Calculated properties

4H-carborundum, Mg–F complex (Mg_Si–F_C), 4H polytype, charge 0, spin 1/2, on the hexagonal site of C and the quasi-cubic site of Si, about C1 symmetry, nucleus: Si with 4 C at 1.87 to 1.89 Å, 2.92 Å from the atom with the most spin by r²SCAN on HSE06 geometries (remark: this charge is never the stable one) -> Voronoi spin population of the atom 0.022 electrons
monoclinic hafnium dioxide (P2₁/c, monoclinic), Ti–C complex (Ti_Hf–C_O), charge -1, spin 1/2, on the O site with 4 Hf at a mean 2.20 Å, about C1 symmetry, nucleus: C with 1 Ti at 1.98 Å and 3 Hf at 2.25 to 2.34 Å, part of the defect and with the most spin by r²SCAN on HSE06 geometries (remark: this charge is never the stable one) -> Voronoi spin population of the atom 0.692 electrons